formula, space group, case, method, remark, result
"e + MoCl2I → Cl + MoClI+ + 2e (dissociative ionization, gas phase)", -, -, ωB97M-V//ωB97X-D3(BJ), not checked against measurements, thermochemical threshold energy at 0 K 12.37 eV
amorphous Ga2O3, -, "O atom (bonded to 3 Ga; 2.67 Å from the defect) at an O vacancy (charge 0; the missing O was bonded to 3 Ga; nearest metals Ga at 1.3 Å, Ga at 1.8 Å, Ga at 1.9 Å, Ga at 3.2 Å and Ga at 3.4 Å)", LAK on r²SCAN geometries, such values missed their lab check; a learned potential made the glass; includes a lasting rearrangement of the glass, quadrupole coupling C_Q of ¹⁷O 5.80 MHz
AlRu, #221, "sulfur atoms randomly occupying aluminum lattice sites, concentration 24% on the aluminum sublattice, 11.8 per 100 sites overall", DFT (PBEsol), -, density 8.22 g/cm³; volume change from the perfect crystal with as many sites (uncertain by 0.5 points or more) -1.0 %
BaTiO3(001) thin-film capacitor (polar tetragonal P4mm phase) with O-terminated RuO2(110) electrodes at zero bias (short circuit), -, "11 cation planes thick, ending in TiO2, rutile RuO2 strained to fit the film, abrupt single-domain model", r²SCAN+rVV10, not checked against measurements; sensitive to spin, out-of-plane electric field in the film (negative if it opposes the polarization) 0.0 MV/cm
the gas-phase ligand exchange InF3 + BH3 → InHF2 + BH2F, -, -, transition-state theory with Eckart tunneling on ωB97M-V//ωB97X-D3(BJ), "not checked against measurements; in ωB97M-V at 300 °C it's limited by collisions, so only an upper bound; overstated, as the saddle lies below the reactants", "log10 of the rate constant in cm³ molecule⁻¹ s⁻¹ (100 °C, high-pressure limit) -9.2; log10 of the rate constant in cm³ molecule⁻¹ s⁻¹ (200 °C, high-pressure limit) -9.2; log10 of the rate constant in cm³ molecule⁻¹ s⁻¹ (300 °C, high-pressure limit) -9.1; log10 of the rate constant in cm³ molecule⁻¹ s⁻¹ (400 °C, high-pressure limit) -9.1"
"B-doped layered hexagonal AlN (20.8% of cation sites, layers held flat)", -, "no applied stress, one SQS realization with cell contents Al38B10N48", HSE06 on r²SCAN+rVV10 geometries, not checked against measurements, energy relative to the wurtzite phase 320.6 meV per formula unit
amorphous InGaZnO4, -, "O atom (bonded to 1 In and 3 Zn; 2.46 Å from the defect) at an O vacancy holding one H (charge +1; as H on metal; the missing O was bonded to 2 In and 2 Zn; nearest metals In at 2.0 Å, Zn at 2.2 Å, Zn at 2.2 Å, In at 2.6 Å and Zn at 3.2 Å)", LAK on r²SCAN geometries, such values missed their lab check; a learned potential made the glass, quadrupole coupling C_Q of ¹⁷O 1.83 MHz
α-quartz O2Si, #154, "interstitial gold, N↑ − N↓ equivalent to 1 μB at q = 0 and 0 μB at q = -1, higher-lying local minimum at q = 0", DFT (r2SCAN), "one charge is never the lowest (negative U); such barriers missed their lab check, and real ones can be far lower", classical capture barrier from the configuration-coordinate curves (hole capture at charge -1) 1.00 eV; Marcus capture barrier (hole capture at charge -1) 0.57 eV
gas-phase reaction AlCl2(NSi2H6) → AlCl2 + NSi2H6, -, NSi2H6: disilylamido, ωB97M(2)//PBE0-D3(BJ), not checked against measurements, bond dissociation enthalpy at 298 K 471.9 kJ/mol
one W atom adsorbed on two epitaxial W monolayers constrained to the in-plane lattice of their Mo(110) substrate, -, -, r²SCAN+rVV10, not checked against measurements; the added element's arrangement is assumed, hopping diffusion barrier in the easiest direction 0.947 eV
B2Zr, #191, "structure type AlB2, shear plane (10-10), shear direction [0001], other σij = 0", DFT (r2SCAN), "past the peak, where the crystal may have given way", true shear stress (at 27.6% shear strain) 27.5 GPa
In-Zn-O in the amorphous phase (In:Zn at. ratio 1:3), -, "O atom (neighbours Zn at 1.98 Å (which has 3 O), Zn at 1.99 Å (5 O), Zn at 2.00 Å (5 O), Zn at 2.01 Å (4 O); 2.72 Å from the defect) at an O vacancy holding two H (charge +1; as two H on metals; the missing O was bonded to 1 In and 3 Zn; nearest metals Zn at 1.9 Å, Zn at 2.1 Å, Zn at 2.2 Å, In at 2.4 Å and Zn at 3.0 Å)", HSE06 on r²SCAN geometries, a learned potential made the glass; the structure isn't a minimum in HSE06; this form is never the stable one in HSE06, isotropic ¹⁷O hyperfine coupling -9.0 MHz; principal ¹⁷O hyperfine value (smallest in size) 2.7 MHz; principal ¹⁷O hyperfine value (middle in size) 2.9 MHz; principal ¹⁷O hyperfine value (largest in size) -32.6 MHz
breaking of the silicon-silicon bond in SiH(OH)2-SiH3 (a molecular model of silicon) by liquid water, -, "direct reaction in pure water with 3 more waters included explicitly, no intermediate adduct", PBE0-D3(BJ)/SMD//B3LYP-D4, this method missed its lab check, "Gibbs energy barrier at 25 °C (largest rise from the reactants or any minimum reached first) 90.9 kJ/mol; log10 of the Eyring rate per bond in s⁻¹ (25 °C, in pure water) -3.1"
Ru, #194, Si impurity, PBEsol on r²SCAN geometries, the same calculation in r2SCAN missed its lab check on differences between solutes, "equilibrium activation energy of diffusion by vacancies, from its most stable site 4.56 eV"
bare Ir(111), -, "F atom (bonded to C) of intact adsorbed CF, coverage 0.98 per nm²", RPBE ΔSCF on r²SCAN+rVV10 geometries, not checked against measurements, "core-level F 1s binding-energy shift (relative to F bonded to H in gaseous HF, after adding the adsorbate-free surface's work function) -3.24 eV"
second transition state in the aqueous cleavage of the B-N bond of B(OH)2-NHBH2 (a cluster model of boron nitride) by water, -, "3 further explicit waters, in pure water, associative path; at this point: B-N breaks and 4 H transfers", B3LYP-D4/C-PCM, -, B-N distance (bond to the leaving group) 1.615 Å; magnitude of the imaginary frequency 871 cm-1